Calculated properties

Within MACE-MPA-0 (machine-learned potential), TiSnSi2O8 (P3) (P3 order with 100% unlike pairs) is found to have an energy relative to the P3 ordering with 25% unlike pairs of -11.24 meV per atom.